Calculated properties

At the HSE06 on r²SCAN geometries level, an In atom (neighbours O at 2.13, 2.14, 2.17, 2.27 and 2.34 Å; H at 1.85 Å; nearest metal In at 3.15 Å; 1.84 Å from the defect) at interstitial H (charge -1; as H on metal; nearest metals In at 1.8 Å, In at 1.9 Å, Zn at 3.1 Å, In at 3.3 Å and Ga at 3.3 Å) in In-Ga-Zn oxide (amorphous, 4:1:1 metal atomic ratio) (remark: such values missed their lab check, which had only other elements; a learned potential made the glass; usually not the lowest form at this charge) shows a quadrupole coupling C_Q of ¹¹⁵In of 305 MHz and a field-gradient asymmetry η of 0.15.

According to HSEsol, a substitutional aluminum impurity at the silicon site in sinoite (Si2N2O) (in its lowest form at each charge) (remark: not checked against measurements) has a relaxation volume (charge +1, Fermi level at the valence band top) of 4.4 Å³ and a relaxation volume (charge +1, Fermi level at the conduction band bottom) of 13.9 Å³.

At the rev-vdW-DF2 level, the reaction cymene* + O* → cyclo[C(CH(CH2)(CH3))CHCHC(CH3)CHCH]* + OH* on Ru(10-15) (cymene: p-cymene) (remark: this method missed its lab check) shows an activation barrier from the separately adsorbed reactants of 1.50 eV.

According to r²SCAN+rVV10, a free-standing (-201) film of 6 cation layers cut from β (C2/m) Ga2O3 (indexed on a 12.2 × 3.0 × 5.8 Å cell, 2×1 cell, with 2 × (O replaced by 2 F) on each face per 45 Å² cell) (remark: not checked against measurements) has a surface energy (mean of both faces, relative to the crystal and free HF and H2O at 0 K) of -0.1 J/m², an energy relative to the bulk β (C2/m) phase and free HF and H2O at 0 K of -22.4 meV per cation, an energy change from the bare film (per O replaced by 2 F, taking up HF and giving off H2O, negative if favorable) of -1.941 eV, a magnitude of the difference between its faces' vacuum levels of 0.00 eV and a change in ionisation energy from the bare film (from the bulk band edge, mean of both faces) of 0.20 eV.

According to HSE06 on r²SCAN geometries, an H atom (neighbours Ga at 1.67 Å (which has 4 O), Zn at 1.68 Å (4 O); nearest O at 2.42 and 2.63 Å) at interstitial H (charge -1; as H on metal; nearest metals Ga at 1.7 Å, Zn at 1.7 Å, In at 3.0 Å, Ga at 3.0 Å and In at 3.2 Å) in In-Ga-Zn oxide (amorphous, 2:2:1 metal atomic ratio) (remark: such values missed their lab check, which had only other elements; a learned potential made the glass; usually not the lowest form at this charge; includes a lasting rearrangement of the glass) has a quadrupole coupling C_Q of ²H of 0.065 MHz and a field-gradient asymmetry η of 0.52.

At the LAK on r²SCAN geometries level, a Zn atom (neighbours O at 1.96, 1.99, 2.00 and 2.01 Å; nearest metal Zn at 2.80 Å; 3.87 Å from the defect) at an O vacancy (charge +1; the missing O was bonded to 4 Zn; nearest metals Zn at 1.5 Å, Zn at 2.0 Å, Zn at 2.0 Å, Zn at 2.9 Å and Zn at 3.5 Å) in a-GaZnO (Ga:Zn = 1:5) (remark: a learned potential made the glass; this form is never the stable one in HSE06) shows a net s spin on the atom (in its PAW sphere) of 0.001 electrons, a net p spin on the atom (in its PAW sphere) of 0.000 electrons and a net d spin on the atom (in its PAW sphere) of 0.002 electrons.

According to RPBE//rev-vdW-DF2, the reaction MoBr4(g) + CH3OH(g) → Mo(s) + CO(g) + 4 HBr(g) (remark: this method missed its lab check, putting depositions too far uphill) has an electronic reaction energy of 2.47 eV, a reaction free energy with each gas at 1 bar (200 °C) of 0.20 eV, a reaction free energy with each gas at 1 bar (300 °C) of -0.17 eV and a reaction free energy with each gas at 1 bar (400 °C) of -0.54 eV.

At the TASK on r²SCAN geometries level, Lu-doped ZnO (P63mc, 2.78% of Zn sites substituted, 1.2×10²¹ cm⁻³) (periodic array of neutral dopants, at the undoped r2SCAN lattice, no spin-orbit coupling) (remark: not checked against measurements) shows a dopant scattering potential for electrons (rms matrix element times cell volume, between states 0.60 Å⁻¹ apart and 1.05 eV from the band edge) of 29 eV Å³.

At the DFT-PBEsol level, the band of the bend of GeH bonded to three Si (2 modes per cell) at the reacting site before the step Cl* + H* → HCl(g) (at neighbouring atoms of two dimers in one row (Ge-Cl and Ge-H)) on otherwise clean Si(001)-2×1 (2.4 nm² cell) (remark: not checked against measurements; rough, from few k-points) shows an infrared intensity (per cell, summed over both in-plane directions) of 760 km/mol.

According to r²SCAN with half a core hole, an O atom (neighbours Ga at 1.91 Å (which has 4 O), Ga at 1.94 Å (4 O), Zn at 2.16 Å (4 O), In at 2.31 Å (5 O)) in In-Ga-Zn oxide (amorphous, 2:1:1 metal atomic ratio) (defect-free, quenched sample 1, 1 eV broadening, energy scale calibrated to ZnO's measured peak) (remark: such values missed their lab check; a learned potential made the glass) has an onset of the O K-edge absorption (where the cross-section reaches 0.25 Mb) of 532.13 eV, a centroid of the O K-edge absorption (over 528 to 548 eV) of 538.80 eV, a peak energy of the O K-edge absorption (1st of 2 peaks) of 534.5 eV and a peak energy of the O K-edge absorption (2nd of 2 peaks) of 539.0 eV.

At the DFT-HSE06 level, wurtzite Al0.75Sc0.25N with 4.17% of the anions replaced by P (stress-free, one quasi-random Al36Sc12P2N46 cell, single domain) (remark: not checked against measurements) shows an elastic constant C11 of 320 GPa, an elastic constant C12 of 145 GPa, an elastic constant C13 of 119 GPa, an elastic constant C33 of 261 GPa and an elastic constant C44 of 100 GPa.

According to rev-vdW-DF2, SiH4 adsorbed on Si-terminated tetragonal MoSi2(112) precovered with 14.5 F per nm² (1.24 nm² cell) (remark: the surface itself rearranges; the layer has a lower arrangement that the search missed; may include a further rebuilding of the surface) has a longest Si-H bond length within the adsorbate of 1.50 Å.

At the ωB97M-V//ωB97X-D3(BJ) level, the gas-phase ion-pair formation e⁻ + BCl3(NCMe) → BCl3⁻ + MeCN⁺ + e⁻ (NCMe: acetonitrile) (remark: not checked against measurements) shows a thermochemical threshold energy at 0 K of 11.77 eV.

According to PBEsol on HSE06 geometries, boron in an interstitial position in monoclinic HfO2 [P2_1/c, #14] (charge -2, spin 1/2, about C1 symmetry, nucleus: Hf with 7 O at 2.03 to 2.29 Å and 1 B at 2.55 Å, 2.55 Å from the atom with the most spin) (remark: this charge is never the stable one) has a net spin on the atom (in its Voronoi cell) of 0.143 electrons.

At the LAK on r²SCAN geometries level, an In atom (bonded to 6 O; 2.57 Å from the defect) at interstitial H (charge +1; as a hydroxyl; nearest metals In at 2.6 Å, In at 2.6 Å, In at 2.7 Å, In at 3.1 Å and In at 3.3 Å) in amorphous form of In2O3 (remark: such values missed their lab check, which had only other elements; a learned potential made the glass; the sign means little, as η is near 1) shows a quadrupole coupling C_Q of ¹¹⁵In of -137 MHz.

According to HSE06 on r²SCAN geometries, a Ga atom (bonded to 4 O; 3.09 Å from the defect) at an O vacancy (charge +2; the missing O was bonded to 1 In and 2 Zn; nearest metals Zn at 2.2 Å, In at 2.4 Å, Zn at 3.0 Å, Ga at 3.1 Å and Ga at 3.2 Å) in low-density a-InGaZnO4 model with ρ = 5.24 g·cm⁻³ (remark: such values missed their lab check; a learned potential made the glass) has a quadrupole coupling C_Q of ⁷¹Ga of 17.1 MHz.